Computed values

## gas-phase dissociative electron attachment e⁻ + PtMe → Pt + CH3⁻
ωB97M-V//ωB97X-D3(BJ) results
remark: not checked against measurements; a ground state's spin is unsure
thermochemical threshold E_th(0 K): 2.89 eV

## Ti (P63/mmc), in shear on (0001) along [2-1-10], other stresses relaxed
DFT-r2SCAN results
remark: in r2SCAN the structure is unstable, or nearly so, even before it's strained
G (small strain): 53 GPa

## (0001) surface of GaN, hydrogen-terminated away from the reaction site, reaction NH2* + H* → NH3(g) (recombinative desorption) at two neighbouring top atoms (Ga-NH2 and Ga-H), H on three top atoms in four, 1.05 nm² cell
RPBE//r²SCAN+rVV10 results
remark: not checked against measurements; the surface rearranged as it relaxed
overall reaction energy, products separated: 2.05 eV
energy of reaction to the adsorbed products (desorption not included): 0.90 eV
desorption energy of the volatile product: 1.15 eV

## aqueous half-reaction [Cr(OH)(H2O)5]²⁺ + H⁺ + e⁻ ⇌ [Cr(H2O)6]²⁺
ωB97M-V/C-PCM//B3LYP-D4 with no outer waters results
remark: the same calculation in ωB97M-V/SMD missed its lab check
standard half-cell reduction potential versus SHE: 0.44 V

## gaseous [ZnHI]2
PBE0-D3(BJ) results
Zn-L bond length (L bound through H): 1.530 Å
Zn-L bond length (L bound through I): 2.633 Å
intrinsic atomic orbital charge on the central Zn: 1.12 e
atoms-in-molecules (AIM) charge of the central Zn atom: 0.78 e
M···M distance (M = central atom): 3.476 Å

## gas-phase reaction W(NMe2)5 → WH(NMe2)4 + MeN=CH2
ωB97M-V//PBE0-D3(BJ) results
remark: not checked against measurements; the saddle lies below the separated products
Δ‡H at 298 K (one step): 123.9 kJ/mol
one-step activation free energy at 298 K and 1 bar: 123 kJ/mol
one-step activation free energy at 500 K and 1 bar: 122 kJ/mol
one-step activation free energy at 700 K and 1 bar: 121 kJ/mol

## clean NiAl(110) surface, Ga atom (bonded to 3 C, and to Ni and 2 Al of the surface) of intact adsorbed GaEt3, coverage 1.08 per nm²
PBEsol ΔSCF on r²SCAN+rVV10 geometries results
remark: not checked against measurements; at best metastable, as a reacted form is lower
core-level Ga 2p3/2 binding-energy shift (relative to Ga bonded to 3 C in gaseous GaEt3, after adding the adsorbate-free surface's work function): -1.90 eV

## zinc-blende Ge0.5Si0.5, magnesium-on-germanium substitution, ordered model, neutral, 2 unpaired electrons, 1e20 defects/cm³
r²SCAN + T-matrix and Boltzmann transport results
remark: this method missed its lab check; leaves out scattering by the defect's spin or reorientation; the change in the bonds probably reaches beyond the atoms calculated; rough, as its electronic state depends on the k-points; the real, disordered material conducts heat much less well; sensitive to a small gap between the defect's levels
avg. phonon-defect relaxation rate 1/τ_def (f = 0.5 THz): 0.059 ns⁻¹
avg. phonon-defect relaxation rate 1/τ_def (f = 1 THz): 1.0 ns⁻¹
avg. phonon-defect relaxation rate 1/τ_def (f = 1.5 THz): 6.4 ns⁻¹
avg. phonon-defect relaxation rate 1/τ_def (f = 2 THz): 35 ns⁻¹
avg. phonon-defect relaxation rate 1/τ_def (f = 3 THz): 100 ns⁻¹
avg. phonon-defect relaxation rate 1/τ_def (f = 4 THz): 74 ns⁻¹